Computed values

1. La₂B₄O₈BrCl [No. 1]: r2SCAN enthalpy of mixing ΔH_mix from the P-1 end members LaB₂O₄Cl and LaB₂O₄Br 1.282 meV atom⁻¹